Crystal & Symmetry & System & Functional & Result \\
\hline
hexagonal Ga$_{2}$LaNi$_{3}$ & P6/mmm, #191 & - & r2SCAN & D$_{calc}$ 8.08 g cm⁻³; energy relative to competing phases 13 meV/atom; atomization energy per atom 4.43 eV/atom; density of states at the Fermi energy 0.54 per eV per atom \\
cubic Br$_{6}$K$_{2}$Pt & - & - & HSE06 with spin-orbit coupling & ΔE$_{g}$ (smallest vertical gap minus band gap, HSE06 with SOC) 0.10 eV; HSE06 band gap reduction due to spin-orbit coupling 0.04 eV \\
BiO2 & C2/c & - & r2SCAN+D4 & D$_{calc}$ 9.40 g cm⁻³; energy relative to competing phases 33 meV/atom \\
Cs2CrSe2 & Ibam & double counting: following, kelvin: 600 & PBEsol+DMFT at 600 K & spectral weight on magnetic ions normalised to the total at the poorer edge of the DMFT energy gap, assigned 0 if there is no gap or a broad band sets it 0.0 % \\
LiRhGa2 & Fm-3m & - & PBE & formation energy per atom -0.54 eV/atom \\
Ca2EuUN4 & I4/mmm & - & r2SCAN & formation energy per atom -1.45 eV/atom \\
monoclinic CuF$_{3}$Li$_{4}$O$_{2}$ & C2/m, #12 & - & HSE06 & calculated direct band gap 3.19 eV \\
ZrNi4Al8 & R-3m & - & r2SCAN & formation energy per atom -0.47 eV/atom \\